non-crystalline Ti0.64Hf0.14Nb0.13Si0.09O2.06
functional: r2SCAN with HSE06's shift
remark: a learned potential made the glass
calculated Tauc band gap: 4.150 eV
n(633 nm): 2.252

amorphous Sn6Se94
functional: r2SCAN with HSE06's shift
remark: a learned potential made the glass; this method failed a lab check: Tauc gap, between like materials
calculated Tauc band gap: 1.439 eV

amorphous Si90Ge10 oxide
functional: r2SCAN with HSE06's shift
remark: a learned potential made the glass
calculated Tauc band gap: 6.733 eV
n(633 nm): 1.463

non-crystalline Ti0.52Ga0.48O1.76
functional: r2SCAN with HSE06's shift
remark: a learned potential made the glass
calculated Tauc band gap: 4.238 eV
n(633 nm): 2.153

non-crystalline Ta0.44Ti0.39Ge0.17O2.22
functional: r2SCAN with HSE06's shift
remark: a learned potential made the glass
calculated Tauc band gap: 4.349 eV
n(633 nm): 2.139

non-crystalline Al0.5Y0.28Sc0.13La0.09Ox
functional: r2SCAN with HSE06's shift
remark: a learned potential made the glass
calculated Tauc band gap: 5.923 eV
n(633 nm): 1.860

non-crystalline Se0.84Si0.16
functional: r2SCAN with HSE06's shift
remark: a learned potential made the glass; this method failed a lab check: Tauc gap, between like materials
calculated Tauc band gap: 1.651 eV

non-crystalline Si0.68Y0.18P0.14O1.98
functional: r2SCAN with HSE06's shift
remark: a learned potential made the glass
calculated Tauc band gap: 6.823 eV
n(633 nm): 1.584

amorphous Ge48S37Se15
functional: r2SCAN with HSE06's shift
remark: a learned potential made the glass; this method failed a lab check: Tauc gap, between like materials
calculated Tauc band gap: 0.909 eV

non-crystalline Ge0.37Te0.34Se0.29
functional: r2SCAN with HSE06's shift
remark: a learned potential made the glass; this method failed a lab check: Tauc gap, between like materials
calculated Tauc band gap: 0.827 eV

non-crystalline Te0.72Ge0.18Se0.1
functional: r2SCAN with HSE06's shift
remark: a learned potential made the glass; this method failed a lab check: Tauc gap, between like materials
calculated Tauc band gap: 0.722 eV

amorphous Ti50La28Ge13Ta9 oxide
functional: r2SCAN with HSE06's shift
remark: a learned potential made the glass
calculated Tauc band gap: 4.367 eV
n(633 nm): 2.142